DFT results

Q: What does PBEsol give for CuCoNi2Al4 (Pmmm) (-1% uniaxial strain along [010])?
A: The lattice parameter a is 2.873 Å, the lattice parameter b is 5.686 Å, the cell parameter along the c axis is 5.808 Å, the crystal density is 6.088 g/cc, the mean nearest-neighbour (NN) spacing is 2.472 Å and the shortest center-to-vertex distance in the Cu coordination polyhedron is 2.521 Å.

Q: What does PBE+D3(BJ) give for Pt3TeSe5 (Cm) (-0.8% biaxial strain in the (010) plane)?
A: The lattice parameter a is 11.68 Å, the lattice parameter b is 3.842 Å, the cell parameter along the c axis is 8.136 Å, the crystal density is 10.09 g/cc, the mean nearest-neighbour (NN) spacing is 2.538 Å and the shortest center-to-vertex distance in the Te coordination polyhedron is 2.636 Å.

Task: estimate the PBE result for La2FeAlO6 (P4/mmm).
Answer: lattice parameter a 3.821 Å, cell parameter along the c axis 7.719 Å, crystal density 6.728 g/cc and mean nearest-neighbour (NN) spacing 2.066 Å

Task: estimate the PBE result for Na2Ca2AsSb (P4mm).
Answer: lattice parameter a 5.124 Å, cell parameter along the c axis 7.525 Å, crystal density 2.713 g/cc and mean nearest-neighbour (NN) spacing 2.977 Å